First-principles data

Q: What does r2SCAN+rVV10//rev-vdW-DF2 give for the reaction Ru(PhEt)(chd)* → Ru(cyclo[C(CHCH3)CHCHCHCHCH])(chd)* + H* on Ru(0001) precovered with 10.1 H per nm² (1.59 nm² cell, PhEt: ethylbenzene, chd: 1,3-cyclohexadiene) (remark: the same calculation in rev-vdW-DF2 missed its lab check on clean surfaces' barriers; the search may have missed a lower arrangement of the layer; any barrier to entering the layer is left out)?
A: The energy of the transition state relative to the gas-phase reactant is -1.69 eV.

Task: estimate the r2SCAN+rVV10//rev-vdW-DF2 result for decomposition of adsorbed Rh(CH$_{2}$CHCH$_{2}$)$_{3}$ to adsorbed Rh(CH$_{2}$CHCH$_{2}$)$_{2}$ and adsorbed CH$_{2}$CHCH$_{2}$ on Rh(111) with 5.1 preadsorbed H atoms per nm² (simulation cell of 1.57 nm² in the surface plane) (remark: the same calculation in rev-vdW-DF2 missed its lab check on clean surfaces' barriers; any barrier to entering the layer is left out; only an estimate, as no saddle converged; the slab's lower magnetic state isn't used).
Answer: energy of the transition state relative to the gas-phase reactant -1.20 eV

Q: What does rev-vdW-DF2 give for the reaction HCl* → Cl* + H* on Si-terminated tetragonal MoSi2(112) precovered with 8.1 Cl per nm² (simulation cell of 1.24 nm² in the surface plane) (remark: this method missed its lab check on clean surfaces' barriers; the layer has a lower arrangement that the search missed; the surface itself rearranges; counts from the reactant's rearranged layer; the top may be too high, as its layer is in a higher form than the reactant's; may include a further rebuilding of the surface)?
A: The energy of the transition state relative to the gas-phase reactant is 0.66 eV and the energy of the transition state less that on the clean surface, both relative to the gas is 0.72 eV.

Task: estimate the r2SCAN+rVV10//rev-vdW-DF2 result for the reaction N2H4* → 2 NH2* on Mo(110) precovered with 2.3 (Cp) per nm² (1.75 nm² cell) (remark: the same calculation in rev-vdW-DF2 missed its lab check on clean surfaces' barriers; any barrier to entering the layer is left out).
Answer: energy of the transition state relative to the gas-phase reactant -1.06 eV

Q: What does RPBE//rev-vdW-DF2 give for AlH(CH$_{3}$)$_{2}$* → Al(CH$_{3}$)$_{2}$* + H* on Al/Ni-terminated NiAl(110) with 8.5 preadsorbed CO per nm² (simulation cell of 0.94 nm² in the surface plane) (remark: any barrier to entering the layer is left out)?
A: The energy of the transition state relative to the gas-phase reactant is 0.71 eV.

Task: estimate the RPBE//rev-vdW-DF2 result for the reaction TiBr4* → TiBr3* + Br* on Si-terminated C54-TiSi2(111) precovered with 8.8 Br per nm² (simulation cell of 1.36 nm² in the surface plane) (remark: the layer has a lower arrangement that the search missed; the barrier may be too high, as the path starts above the reactants' lowest state; the surface itself rearranges; the layer rearranges into a higher form than its reference, and a lower one may exist; the search may have missed a lower arrangement of the layer; may include a further rebuilding of the surface; the layer is metastable; DFT didn't follow the whole path).
Answer: energy of the transition state relative to the gas-phase reactant 4.11 eV

Q: What does RPBE//rev-vdW-DF2 give for the reaction Ir(MeCp)(chd)* → Ir(chd)* + (MeCp)* on Ir(111) precovered with 5.0 O per nm² (1.61 nm² cell, chd: 1,3-cyclohexadiene) (remark: the barrier may be too high, as the path starts above the reactants' lowest state; any barrier to entering the layer is left out; DFT didn't follow the whole path)?
A: The energy of the transition state relative to the gas-phase reactant is 1.40 eV.